TiNbSbO$_{6}$ (P1)
functional: HSE06 hybrid DFT
calculated band gap: 3.32 eV

Hf6OsBi2 (P-62m), (11-20) surface
functional: r2SCAN meta-GGA
specific surface energy: 1.37 J/m^2